First-principles data

formula	symmetry	system	method	remark	result	observed
YAgS2	Pnma	(100) slab	DFT (r2SCAN)	-	ionization potential 6.3 eV	-
Ti2TcAl	Cmcm	(310) slab	DFT (r2SCAN)	-	WF 3.5 eV	-
NiZn3	Pm-3m	-	a learned potential, on a structure that the potential relaxed and DFT didn't	-	mean atomic volume of the structure optimised with a machine-learned potential and not with DFT 12.87 Å³ per atom; MLFF formation energy E_form of the MLFF-optimised structure without DFT re-optimisation -0.175 eV/atom; machine-learned force field energy above the hull of competing phases (MLFF-optimised geometry, not optimised by DFT) 40 meV/atom	-
Mn2Co8Pt10B	R-3m	(0001) slab, slab: large	DFT (r2SCAN)	-	H2O adsorption energy (r2SCAN) -0.65 eV	-
CuHgI3	C2221	-	r2SCAN+rVV10	-	magnetization M 0.0 μB per atom	-
yttrium(III) selenide	C2/m	-	DFT (r2SCAN)	-	D_calc 4.76 g cm⁻³; ΔE vs. competing phases -90 meV/atom; energy of cohesion 5.36 eV/atom	Y2Se3 (Fddd): density = 5.13 g/cm³
CdIn2SiP4	I-42m	(102) slab	r2SCAN+rVV10	-	E_surf 0.9 J/m2	-
RaAgAuGeS4	C2	-	DFT (r2SCAN)	-	magnetization M 0.0 μB per atom	-
BaPbSe2	C2/c	-	G0W0 with spin-orbit coupling	-	computed E_g 2.1 eV	-
Pr3RhTe4	R3m	-	hybrid DFT (HSE06)	4f levels left out	computed E_g 0.4 eV	-
Li2PbTeO6	Pnn2	-	hybrid DFT (HSE06)	-	computed E_g^dir 3.18 eV	-
Ba2RuN4	Pnma	-	r2SCAN+rVV10	-	V/N 18 Å³ per atom	-